{"compound": "InGaZnO4 in the amorphous phase", "system": "O atom (bonded to 2 Ga and 1 Zn; 3.51 Å from the defect) at an O vacancy (charge 0; the missing O was bonded to 2 In, 1 Ga and 1 Zn; nearest metals Ga at 1.4 Å, In at 2.0 Å, Zn at 2.5 Å, In at 2.7 Å and Zn at 3.2 Å)", "method": "DFT (r2SCAN)", "remark": "not checked against measurements; a learned potential made the glass; with the core hole its sign may differ", "O 1s binding energy shift in the initial-state approximation, relative to the O mean in the pristine film [eV]": 0.13, "initial-state contribution to the O 1s binding energy shift, referenced to the same atom with no defect present [eV]": 0.06}